First-principles data

Q: What does HSE06 give for the neutral Sc_Ga defect in Sc2Ga2AlN5 (space group C2/m, monoclinic) (periodic cell with 30 atoms)?
A: The average outward breathing displacement of the defect's nearest neighbours is 0.041 angstrom and the maximum host-atom displacement is 0.063 angstrom.

Q: What does HSE06 give for the (100) surface of La2AlSi (space group P21/m) (17.5 Å film) (remark: doubtful: it includes the strain energy of another functional's geometry)?
A: The surface energy per unit area is 1.15 J/m².

Task: estimate the HISS result for the (0 1 0) facet of CuFe2S3 (space group Pnma, orthorhombic) (t_film = 4.8 Å) (remark: doubtful: it includes the strain energy of another functional's geometry).
Answer: surface energy per unit area 0.80 J/m²

Q: What does HSE06 give for Cu2RuBr6 (space group R-3, rhombohedral)?
A: The magnetization M is 0.22 μB per atom.

Q: What does PET-MAD-S 1.6 (machine-learned potential) give for SnPb3 (space group I-42d, tetragonal) (remark: doubtful: the cell and its end members may not have kept one structure)?
A: The mixing energy relative to Sn and Pb in the I41/amd structure is 3.260 meV/atom.

Task: estimate the HSE06 result for the Cd_Ga defect (site 4 of 4) in InGa4Al3Sb8 (space group R3m, rhombohedral) (substitution level 1/16) (remark: doubtful).
Answer: computed widest band gap in the vicinity of the Fermi level 0.710 eV

Task: estimate the DSH result for the neutral Se_S defect in Sr3SSe2 (space group P-3m1, trigonal) (periodic cell with 24 atoms).
Answer: computed widest band gap in the vicinity of the Fermi level 3.934 eV and computed occupied-unoccupied gap 3.934 eV

Q: What does OFR2 give for the neutral Va_Al defect (site 3 of 3) in WAl3 (space group Pmm2, orthorhombic) (periodic cell with 32 atoms)?
A: The density of states within about 0.4 eV of the Fermi energy is 0.366 states/eV per atom.